Calculated properties

Crystal; System; Functional; Remark; d_avg of the bonds involved in the stretching mode [Å]
clean (2 × 1) Si(001) surface; band of the Si-H stretch of SiH bonded to C and two Si (one mode per cell) at the reacting site after the step SiH4(g) → SiH3* + H* (at the two atoms of one dimer (bare Si and bare C)), simulation cell of 2.4 nm²; DFT (PBEsol); the product may have lower forms; 1.510